{"formula": "(110)-oriented Ag5Mg4Zr surface", "sg": "P4/mmm", "case": "4.5 Å thick layer", "xc": "PET-OMat-S (machine-learned potential)", "surface energy [J/m2]": 0.88}
{"formula": "(100)-oriented Al4AsGaSb4 surface", "sg": "Imm2", "case": "8.6 Å thick layer", "xc": "HSEsol", "remark": "doubtful: it includes the strain energy of another functional's geometry", "surface energy [J/m2]": 0.67}
{"formula": "Zr3NbGa2C2", "sg": "P3m1", "case": "(11-20) surface, 8.1 Å film", "xc": "r2SCAN+D3(BJ)+SOC", "remark": "doubtful: it includes the strain energy of another functional's geometry", "surface energy [J/m2]": 2.41}
{"formula": "(100)-oriented Ga3N2P surface", "sg": "C2", "case": "15.2 Å thick layer", "xc": "OFR2", "remark": "doubtful: it includes the strain energy of another functional's geometry", "surface energy [J/m2]": 0.99}
{"formula": "(110)-oriented PoSn surface", "sg": "F-43m", "case": "5.1 Å thick layer", "xc": "DFT (r2SCAN)", "surface energy [J/m2]": 0.09}
{"formula": "(010)-oriented Hf3InTi2 surface", "sg": "Cmmm", "case": "19.8 Å thick layer", "xc": "DFT-PBEsol", "surface energy [J/m2]": 2.16}
{"formula": "(110)-oriented Ru4Sc3V surface", "sg": "P4/mmm", "case": "10.9 Å thick layer", "xc": "r2SCAN+SOC", "remark": "doubtful: it includes the strain energy of another functional's geometry", "surface energy [J/m2]": 2.13}
{"formula": "(110)-oriented Cr3Rh7 surface", "sg": "C2/m", "case": "14.4 Å thick layer", "xc": "DFT (r2SCAN)", "remark": "not the ground state; doubtful: it includes the strain energy of another functional's geometry", "surface energy [J/m2]": 2.49}
{"formula": "Rh4CoNi5", "sg": "C2/m", "case": "(100) surface, 12.8 Å film", "xc": "DFT (r2SCAN)", "surface energy [J/m2]": 2.33}
{"formula": "Na3CrO4", "sg": "I-42m", "case": "(100) surface, 7.5 Å film", "xc": "DFT (r2SCAN)", "surface energy [J/m2]": 0.72}
{"formula": "(11-20)-oriented Sc3Zr surface", "sg": "P-6m2", "case": "9.8 Å thick layer", "xc": "rev-vdW-DF2", "remark": "doubtful: it includes the strain energy of another functional's geometry", "surface energy [J/m2]": 1.47}
{"formula": "(100)-oriented MoPt2 surface", "sg": "Immm", "case": "8.2 Å thick layer", "xc": "rev-vdW-DF2", "remark": "doubtful: it includes the strain energy of another functional's geometry", "surface energy [J/m2]": 2.75}
{"formula": "(010)-oriented S5Sc6Se surface", "sg": "C2/m", "case": "16.5 Å thick layer", "xc": "r2SCAN+SOC", "remark": "doubtful: it includes the strain energy of another functional's geometry", "surface energy [J/m2]": 1.14}
{"formula": "(010)-oriented CuHgIS surface", "sg": "Pna2_1", "case": "8.3 Å thick layer", "xc": "HISS", "remark": "doubtful: it includes the strain energy of another functional's geometry", "surface energy [J/m2]": 0.26}
{"formula": "Pd5Ag3", "sg": "Fmmm", "case": "(110) surface, 9.1 Å film", "xc": "EAM (force field)", "surface energy [J/m2]": 1.26}
{"formula": "(110)-oriented RuSc2Sn surface", "sg": "P4/mmm", "case": "4.5 Å thick layer", "xc": "r2SCAN+SOC", "surface energy [J/m2]": 1.35}
{"formula": "(100)-oriented S4SnZr surface", "sg": "P2_1", "case": "18.7 Å thick layer", "xc": "r2SCAN+D3(BJ)-ATM", "surface energy [J/m2]": 0.61}
{"formula": "(010)-oriented F8MgSrZn2 surface", "sg": "Cmmm", "case": "3.5 Å thick layer", "xc": "r2SCAN+D3(BJ)+SOC", "surface energy [J/m2]": 0.78}
{"formula": "(110)-oriented ordered In0.5Ga0.5Bi surface", "sg": "I-42d", "case": "6.9 Å thick layer", "xc": "r2SCAN+rVV10", "remark": "doubtful: it includes the strain energy of another functional's geometry", "surface energy [J/m2]": 0.48}
{"formula": "(101)-oriented Br2Cl4Rb2Zr surface", "sg": "I4/m", "case": "6.0 Å thick layer", "xc": "PET-MAD-S 1.6+D3(BJ) (machine-learned potential)", "surface energy [J/m2]": 0.14}
{"formula": "(010)-oriented Co5Fe surface", "sg": "Cmmm", "case": "10.5 Å thick layer", "xc": "DFT (r2SCAN)", "surface energy [J/m2]": 2.53}
{"formula": "Cs2ScCoBr6", "sg": "P-3m1", "case": "(10-10) surface, 13.1 Å film", "xc": "DFT (LDA)", "remark": "doubtful: it includes the strain energy of another functional's geometry", "surface energy [J/m2]": 0.16}
{"formula": "(10-10)-oriented Au2U surface", "sg": "P6/mmm", "case": "16.6 Å thick layer", "xc": "PET-OMat-S (machine-learned potential)", "remark": "not the ground state", "surface energy [J/m2]": 1.28}
{"formula": "BaVNiAs2", "sg": "I-4m2", "case": "(100) surface, 7.9 Å film", "xc": "DFT (r2SCAN)", "surface energy [J/m2]": 1.04}
{"formula": "(110)-oriented Mo4RhV5 surface", "sg": "P4/mmm", "case": "8.6 Å thick layer", "xc": "r2SCAN+SOC", "remark": "doubtful: it includes the strain energy of another functional's geometry", "surface energy [J/m2]": 2.76}
{"formula": "(110)-oriented Al2Co3W surface", "sg": "P4/mmm", "case": "5.8 Å thick layer", "xc": "hybrid DFT (HSE06)", "remark": "doubtful: it includes the strain energy of another functional's geometry", "surface energy [J/m2]": 2.97}
{"formula": "(110)-oriented N5Sc6 surface", "sg": "C2/m", "case": "9.1 Å thick layer", "xc": "hybrid DFT (HSE06)", "remark": "doubtful: it includes the strain energy of another functional's geometry", "surface energy [J/m2]": 2.22}
{"formula": "(110)-oriented IrNbTaTi surface", "sg": "F-43m", "case": "6.7 Å thick layer", "xc": "BLYP", "remark": "doubtful: it includes the strain energy of another functional's geometry", "surface energy [J/m2]": 1.77}
{"formula": "RaGaAs", "sg": "P3m1", "case": "(11-20) surface, 10.9 Å film", "xc": "DFT-PBEsol", "surface energy [J/m2]": 0.45}
{"formula": "(010)-oriented Se3SrZr surface", "sg": "Pnma", "case": "5.9 Å thick layer", "xc": "hybrid DFT (HSE06)", "surface energy [J/m2]": 0.66}
{"formula": "(10-10)-oriented AlCCrTa surface", "sg": "P6_3mc", "case": "12.9 Å thick layer", "xc": "DFT-PBEsol", "surface energy [J/m2]": 3.13}
{"formula": "Zr3C2N", "sg": "P-3m1", "case": "(10-10) surface, 8.5 Å film", "xc": "MACE-MPA-0 (machine-learned potential)", "surface energy [J/m2]": 3.38}